Computed values

Task: estimate the RPBE on rescaled r²SCAN geometries result for the C–vacancy complex in zirconium (Zr) [P63/mmc] (exposed to CH4 and H2 at 1 bar each, equilibrium vacancy population, compound formation suppressed) (remark: not checked against measurements; a site further from the vacancy may bind it more; beyond the dilute limit, so only a formal value).
Answer: base-10 logarithm of the solid solubility of carbon at 800 °C in atoms per matrix atom -0.2

Q: What does PBEsol on rescaled r²SCAN geometries give for an interstitial carbon atom in nickel monosilicide (NiSi) [Pnma] (p(CH4) = p(H2) = 1 bar, assuming no compound formation) (remark: not checked against measurements)?
A: The base-10 logarithm of the solid solubility of carbon at 100 °C in atoms per matrix atom is -49.8, the base-10 logarithm of the solid solubility of carbon at 400 °C in atoms per matrix atom is -25.3 and the base-10 logarithm of the solid solubility of carbon at 800 °C in atoms per matrix atom is -13.6.

Q: What does PBEsol on rescaled r²SCAN geometries give for an interstitial carbon atom in Al3 Ru2 [I4/mmm] (p(CH4) = p(H2) = 1 bar, assuming no compound formation) (remark: not checked against measurements)?
A: The base-10 logarithm of the solid solubility of carbon at 100 °C in atoms per matrix atom is -29.2, the base-10 logarithm of the solid solubility of carbon at 400 °C in atoms per matrix atom is -14.1 and the base-10 logarithm of the solid solubility of carbon at 800 °C in atoms per matrix atom is -6.8.